Within HSE06, Al substituting for Ge (site 2 of 2) in Ge2Sb4S3Te5 [Cm] (1 in 6) (remark: doubtful: it includes the strain energy of another functional's geometry) is found to have a substitution energy of -0.97 eV.

A silicon atom occupying a germanium lattice site (Si_Ge) in Sr2Au4Al3Ge [P-4m2, No. 115] (1 out of 4) was studied in PBEsol, where its substitution energy equals 0.00 eV.

A thallium atom occupying an indium lattice site (Tl_In) in Mg7In2Ga2 [C2/m, No. 12] (1 out of 6) was studied in MS0 (remark: doubtful: it includes the strain energy of another functional's geometry), where its substitution energy equals 0.02 eV.

A calcium atom occupying an yttrium lattice site (Ca_Y) in YCu2Al3 [P6/mmm, No. 191] (1 out of 6) was studied in r²SCAN, where its substitution energy equals 0.69 eV.

Fe substituting for Ru (site 1 of 2) in Ba4LaRu3O12 [C2/m] (1 in 6) was studied in r²SCAN (remark: doubtful), where its substitution energy equals -1.14 eV.

Within HSE06, a bismuth atom occupying a tin lattice site (Bi_Sn) in GeSiCSn [Pmc21, No. 26] (1 out of 8) is found to have a substitution energy of 1.38 eV.

Within BEEF-vdW, Te substituting for S (6-fold site) in BaMg2S3 [Immm] (1 in 27) (remark: doubtful: it includes the strain energy of another functional's geometry) is found to have a substitution energy of 1.53 eV.

Within r²SCAN-L, a platinum atom occupying a copper lattice site (Pt_Cu) in Ca3Cu4Ga4 [I-43m, No. 217] (1 out of 16) (remark: doubtful: it includes the strain energy of another functional's geometry) is found to have a substitution energy of -1.40 eV.

A gallium atom occupying a mercury lattice site (Ga_Hg) (site 1 of 3) in Cd5Hg3Se4Te4 [Pm, No. 6] (1 out of 6) was studied in GAM (remark: doubtful: it includes the strain energy of another functional's geometry), where its substitution energy equals -0.46 eV.

A rhodium atom occupying a cobalt lattice site (Rh_Co) in a sheet of CoAlCl6 (1 out of 4) was studied in PBEsol, where its substitution energy equals -0.14 eV.

Within r²SCAN, a palladium atom occupying a silver lattice site (Pd_Ag) in Sc4AgCu2Ga [R-3m, No. 166] (1 out of 4) is found to have a substitution energy of -1.40 eV.

Within rVV10, Nb substituting for Sb in SnSb2Te4 [R-3m] (1 in 8) is found to have a substitution energy of 0.34 eV.

Within r²SCAN+D3(BJ), Se substituting for Br in ThBrCl [P21/m] (1 in 8) is found to have a substitution energy of 0.60 eV.

A zinc atom occupying a palladium lattice site (Zn_Pd) in Ta3Pd [Pm-3n, No. 223] (1 out of 8) was studied in r²SCAN, where its substitution energy equals 0.69 eV.

Within r²SCAN, Zn substituting for Co in LaIrCoSi2 [I-4m2] (1 in 5) is found to have a substitution energy of 0.85 eV.

Within r²SCAN+SOC, a lithium atom occupying a copper lattice site (Li_Cu) in Ba2CuZnO4 [P4/mmm, No. 123] (1 out of 4) is found to have a substitution energy of -2.09 eV.

Within SevenNet-0 (machine-learned potential), an iridium atom occupying a rhodium lattice site (Ir_Rh) in RhPd2 [I4/mmm, No. 139] (1 out of 9) is found to have a substitution energy of 0.10 eV.

In substituting for Au in Y5Rh2Au [Fmmm] (1 in 4) was studied in r²SCAN, where its substitution energy equals 0.51 eV.

A nitrogen atom occupying a sulfur lattice site (N_S) (4-fold site) in MgTa2S4 [Imm2, No. 44] (1 out of 20) was studied in PET-MAD-S 1.6 (machine-learned potential), where its substitution energy equals 0.71 eV.

Se substituting for S (next to 2 Nb and 1 Ta) in a sheet of HfTaNb2S8 (1 in 24) was studied in rMS-RPBEl (remark: doubtful: it includes the strain energy of another functional's geometry), where its substitution energy equals 0.26 eV.

A zinc atom occupying an aluminum lattice site (Zn_Al) in PtPdAl [Pnma, No. 62] (1 out of 8) was studied in r²SCAN, where its substitution energy equals 1.16 eV.

Within HSE06, a silver atom occupying a germanium lattice site (Ag_Ge) (site 2 of 2) in HfGe3O8 [P2/m, No. 10] (1 out of 12) is found to have a substitution energy of 7.67 eV.

A phosphorus atom occupying an arsenic lattice site (P_As) (site 3 of 5) in In4Al4As5Sb3 [Cm, No. 8] (1 out of 10) was studied in LDA (remark: doubtful: it includes the strain energy of another functional's geometry), where its substitution energy equals -0.05 eV.

Within PBEsol, an iron atom occupying a gallium lattice site (Fe_Ga) in cubic Mo4GaSe8 (1 out of 4) is found to have a substitution energy of 1.62 eV.

Al substituting for In in SrPt4In [F-43m] (1 in 4) was studied in WC (remark: doubtful: it includes the strain energy of another functional's geometry), where its substitution energy equals 0.25 eV.

Cu substituting for Ni in Rh2PtNi [P4/mmm] (1 in 8) was studied in BEEF-vdW (remark: doubtful: it includes the strain energy of another functional's geometry), where its substitution energy equals 0.14 eV.

A bismuth atom occupying a tellurium lattice site (Bi_Te) (5-fold site) in FeCr2Te4 [C2/m, No. 12] (1 out of 16) was studied in r²SCAN (remark: doubtful), where its substitution energy equals 0.98 eV.

Within HSE06, Hf substituting for Lu in Lu2MnSe4 [I41/amd] (1 in 8) (remark: doubtful: it includes the strain energy of another functional's geometry) is found to have a substitution energy of 2.18 eV.

Within r²SCAN, Hg substituting for Al (5-fold site) in CaPt4Al6 [P-6m2] (1 in 18) is found to have a substitution energy of 1.89 eV.

A mercury atom occupying a zinc lattice site (Hg_Zn) (site 5 of 5) in CdZn5Se4Te2 [Cm, No. 8] (1 out of 15) was studied in PET-MAD-S 1.6 (machine-learned potential), where its substitution energy equals 1.16 eV.

A silver atom occupying a mercury lattice site (Ag_Hg) (site 2 of 4) in ordered HgS0.125Te0.875 [Fmm2, No. 42] (1 out of 16) was studied in vdW-DF (remark: doubtful: it includes the strain energy of another functional's geometry), where its substitution energy equals 0.78 eV.

Within HSE06, a nickel atom occupying a niobium lattice site (Ni_Nb) in B-diniobium pentoxide [C2/c, No. 15] (1 out of 8) is found to have a substitution energy of 10.33 eV.